Crystal  System  Theory  Remark  Result
amorphous Ga2O3  O atom (bonded to 3 Ga; 3.35 Å from the defect) at an O vacancy holding two H (charge +2; as one H on metal and a hydroxyl; the missing O was bonded to 3 Ga; nearest metals Ga at 1.8 Å, Ga at 1.9 Å, Ga at 2.4 Å, Ga at 3.1 Å and Ga at 3.5 Å)  LAK on r²SCAN geometries  such values missed their lab check; a learned potential made the glass  electric quadrupole coupling constant C_Q of the O-17 nucleus 5.76 MHz
amorphous Ga-Zn-O with Ga:Zn = 1:2  O atom (bonded to 3 Ga; 2.98 Å from the defect) at interstitial H (charge -1; as H on metal; nearest metals Zn at 1.6 Å, Zn at 1.7 Å, Zn at 2.9 Å, Ga at 3.0 Å and Zn at 3.2 Å)  r²SCAN  such values missed their lab check; a learned potential made the glass; usually not the lowest form at this charge  electric quadrupole coupling constant C_Q of the O-17 nucleus 6.07 MHz; EFG asymmetry parameter η 0.20
amorphous InGaZnO4 of low density (5.24 g/cm³)  O atom (bonded to 2 Ga and 1 Zn at 1.81 to 2.01 Å), defect-free, quenched sample 5  r²SCAN with semicore states  such values missed their lab check; a learned potential made the glass  electric quadrupole coupling constant C_Q of the O-17 nucleus 4.44 MHz
amorphous multicomponent oxide with In, Ga and Zn cations in a mole ratio of 5:1:6  O atom (bonded to 1 Ga and 2 Zn at 1.83 to 1.98 Å), sample 1, generated by quenching, no defect introduced  r²SCAN  such values missed their lab check; a learned potential made the glass  electric quadrupole coupling constant C_Q of the O-17 nucleus -4.15 MHz; EFG asymmetry parameter η 0.78
amorphous multicomponent oxide with In, Ga and Zn cations in a mole ratio of 1:1:2  O atom (bonded to 1 In, 1 Ga and 1 Zn at 1.78 to 2.13 Å), sample 1, generated by quenching, no defect introduced  r²SCAN  such values missed their lab check; a learned potential made the glass; the sign means little, as η is near 1  electric quadrupole coupling constant C_Q of the O-17 nucleus -3.82 MHz; EFG asymmetry parameter η 1
amorphous multicomponent oxide with In, Ga and Zn cations in a mole ratio of 2:3:1  O atom (bonded to 1 In and 2 Ga; 2.45 Å from the defect) at interstitial H (charge -1; as H on metal; nearest metals Ga at 1.6 Å, Zn at 1.7 Å, Ga at 2.5 Å, Ga at 3.0 Å and In at 3.0 Å)  HSE06 on r²SCAN geometries  such values missed their lab check; a learned potential made the glass; usually not the lowest form at this charge; includes a lasting rearrangement of the glass  electric quadrupole coupling constant C_Q of the O-17 nucleus 5.59 MHz
amorphous In-Ga-O with In:Ga = 2:1  O atom (bonded to 2 In and 1 Ga; 3.82 Å from the defect) at an O vacancy holding two H (charge 0; as two H on metals; the missing O was bonded to 3 In and 1 Ga; nearest metals Ga at 1.9 Å, In at 2.2 Å, In at 2.3 Å, In at 2.5 Å and In at 3.4 Å)  r²SCAN  such values missed their lab check; a learned potential made the glass  electric quadrupole coupling constant C_Q of the O-17 nucleus 5.19 MHz; EFG asymmetry parameter η 0.25
amorphous Ga-Zn-O with Ga:Zn = 1:1  O atom (bonded to 2 Ga and 2 Zn; 3.02 Å from the defect) at interstitial H (charge -1; as a hydroxyl; nearest metals Ga at 2.4 Å, Zn at 2.4 Å, Zn at 2.7 Å, Zn at 3.1 Å and Zn at 3.2 Å)  LAK on r²SCAN geometries  such values missed their lab check; a learned potential made the glass; metals trap two of the electrons, and in HSE06 such forms are almost never as stable as charge +1; includes a lasting rearrangement of the glass  electric quadrupole coupling constant C_Q of the O-17 nucleus 2.73 MHz
amorphous multicomponent oxide with In, Ga and Zn cations in a mole ratio of 2:2:1  O atom (bonded to 2 In, 1 Ga and 1 Zn; 3.43 Å from the defect) at interstitial H (charge +1; as a hydroxyl; nearest metals Zn at 2.4 Å, In at 2.6 Å, In at 2.7 Å, Zn at 2.8 Å and Ga at 2.9 Å)  LAK on r²SCAN geometries  such values missed their lab check; a learned potential made the glass  electric quadrupole coupling constant C_Q of the O-17 nucleus -3.11 MHz
amorphous In-Ga-Zn oxide (In:Ga:Zn = 1:1:4)  O atom (bonded to 4 Zn; to 1 In and 3 Zn without the defect; 1.50 Å from the defect) at interstitial H (charge -1; as a hydroxyl; nearest metals Zn at 2.2 Å, Zn at 2.3 Å, In at 2.5 Å, Zn at 2.7 Å and Zn at 2.9 Å)  HSE06 on r²SCAN geometries  such values missed their lab check; a learned potential made the glass; metals trap two of the electrons, and in HSE06 such forms are almost never as stable as charge +1; includes a lasting rearrangement of the glass  electric quadrupole coupling constant C_Q of the O-17 nucleus -2.06 MHz
amorphous multicomponent oxide with In, Ga and Zn cations in a mole ratio of 3:1:1  O atom (bonded to 1 In, 1 Ga and 1 Zn at 1.87 to 2.10 Å), sample 4, generated by quenching, no defect introduced  r²SCAN with semicore states  such values missed their lab check; a learned potential made the glass  electric quadrupole coupling constant C_Q of the O-17 nucleus 4.22 MHz
amorphous multicomponent oxide with In, Ga and Zn cations in a mole ratio of 4:2:3  O atom (bonded to 1 In and 2 Ga at 1.84 to 2.33 Å), sample 1, generated by quenching, no defect introduced  LAK on r²SCAN geometries  such values missed their lab check; a learned potential made the glass  electric quadrupole coupling constant C_Q of the O-17 nucleus 5.30 MHz
amorphous multicomponent oxide with In, Ga and Zn cations in a mole ratio of 2:1:1  O atom (neighbours In at 2.06 Å (which has 5 O), In at 2.10 Å (5 O), In at 2.13 Å (6 O); 2.87 Å from the defect) at an O vacancy holding one H (charge -1; as H on metal; the missing O was bonded to 3 In and 1 Ga; nearest metals In at 1.8 Å, In at 2.4 Å, Ga at 2.6 Å, In at 3.5 Å and In at 3.6 Å)  HSE06 on r²SCAN geometries  such values missed their lab check; a learned potential made the glass; it may ionize in a larger cell; metals trap two of the electrons, and in HSE06 such forms are almost never as stable as charge +1; includes a lasting rearrangement of the glass  electric quadrupole coupling constant C_Q of the O-17 nucleus 5.01 MHz; EFG asymmetry parameter η 0.50
amorphous multicomponent oxide with In, Ga and Zn cations in a mole ratio of 3:2:1  O atom (bonded to 2 In and 1 Ga; 3.21 Å from the defect) at interstitial H (charge -1; as a hydroxyl; nearest metals Ga at 2.4 Å, In at 2.8 Å, In at 2.9 Å, In at 3.1 Å and Ga at 3.1 Å)  LAK on r²SCAN geometries  such values missed their lab check; a learned potential made the glass; metals trap two of the electrons, and in HSE06 such forms are almost never as stable as charge +1; includes a lasting rearrangement of the glass  electric quadrupole coupling constant C_Q of the O-17 nucleus 5.19 MHz
amorphous In-Ga-O with In:Ga = 1:1  O atom (bonded to 1 In and 2 Ga at 1.84 to 2.18 Å), sample 1, generated by quenching, no defect introduced  LAK on r²SCAN geometries  such values missed their lab check; a learned potential made the glass  electric quadrupole coupling constant C_Q of the O-17 nucleus 5.13 MHz
amorphous In-Zn-O with In:Zn = 2:1  O atom (bonded to 3 In and 1 Zn at 1.99 to 2.28 Å), sample 2, generated by quenching, no defect introduced  r²SCAN  such values missed their lab check; a learned potential made the glass  electric quadrupole coupling constant C_Q of the O-17 nucleus -0.96 MHz; EFG asymmetry parameter η 0.20